Computed values

According to HSE06+D3(BJ), an O dangling bond (backed by two Hf) near the interface of amorphous HfO2 on monolayer WS2 (1.2 Å into the amorphous HfO2 from interface 1) (remark: one site in one model; this method missed its lab check) has a vertical level above valence band of monolayer WS2 (charge 0 to -1) of 1.36 eV, a reorganization energy in the final charge state, q = 0 → -1 of 1.36 eV and a configuration coordinate displacement ΔQ for the 0/-1 transition of 7.5 amu^½ Å.